Computed values

Q: What does Boltzmann equation in PET-MAD, on a structure that the potential relaxed and DFT didn't give for Cu4Tl3KO4 [Cm, #8] (temperature: 300)?
A: The MLIP-BTE average phonon linewidth normalized by frequency at room temperature is 8.79 %.

Task: estimate the Boltzmann equation in PET-MAD, on a structure that the potential relaxed and DFT didn't result for GaBa3AgSe5 [Pnma, #62] (temperature: 300).
Answer: MLIP-BTE average phonon linewidth normalized by frequency at room temperature 10.89 %

Task: estimate the Boltzmann equation in PET-MAD, on a structure that the potential relaxed and DFT didn't result for V2ZnO6 [C2/m, #12] (temperature: 300).
Answer: MLIP-BTE average phonon linewidth normalized by frequency at room temperature 13.72 %

Q: What does Boltzmann equation in PET-OMat, on a structure that the potential relaxed and DFT didn't give for MoBO3 [R-3c] (temperature: 300, grain: 20)?
A: The MLIP-BTE average phonon linewidth normalized by frequency at room temperature is 0.58 %, the relative weight of the Wigner coherence term in κ_lat at room temperature (BTE with an ML interatomic potential) is 1.16 %, the four-phonon scattering fraction for heat-carrying phonons at room temperature (BTE, MLIP) is 3.1 % and the phonon mean free path at which the normalized cumulative κL reaches 0.5 (BTE with an MLFF, T = 300 K) is 114.3 nm.